{"compound": "atomic O adsorbed on graphite(0001)", "system": "coverage 0.77 per nm²", "method": "r2SCAN+rVV10", "shortest O(adsorbate)-C(surface) bond length [Å]": 1.45}
{"compound": "H2O adsorbed on bare 4H-SiC(11-20)", "system": "coverage 0.93 per nm², intact", "method": "r2SCAN+rVV10", "remark": "the search probably missed a loosely bound state; at best metastable, as a reacted form is lower in r2SCAN+rVV10", "shortest O(adsorbate)-C(surface) bond length [Å]": 1.61, "largest change in O–H bond distance upon adsorption [Å]": 0.045}